DFT results

We ran r2SCAN+rVV10 on Pbca-HfO₂ (antipolar orthorhombic polymorph) (epitaxially strained to the (001) plane of the polar phase at -2% biaxial strain, in its own lowest-energy orientation) (remark: not checked against measurements) and found that its energy relative to the polar Pca21 film is -50.3 meV per formula unit.